Simulation summary

- Nb-alloyed KTaO3 perovskite with 6 Nb on the Ta sublattice per 8 formula units, one SQS supercell relaxed to zero stress, Cm symmetry: r2SCAN+rVV10 (remark: not checked against measurements; one mode may be slightly unstable) maximum displacement of oxygen atoms from their ideal sites 0.01 Å